Task: estimate the hybrid DFT (HSE06) result for RbBa$_5$Sn$_2$Bi in Amm2.
Answer: theoretical energy gap 0.00 eV

Q: What does DFT (r2SCAN) give for CsRhF7 in C2/m?
A: The density ρ is 3.80 g/cm³, the decomposition energy (negative if stable) is 67 meV/atom and the cohesive energy (E$_{coh}$) is 3.16 eV atom⁻¹.

Q: What does r2SCAN+rVV10 give for RbAu in Fm-3m?
A: The magnetization M is 0.00 μB/atom.

Task: estimate the hybrid DFT (HSE06) result for Ac3AgSnS7 in P63.
Answer: theoretical smallest direct gap 3.29 eV, density ρ 6.10 g/cm³ and decomposition energy (negative if stable) -51 meV/atom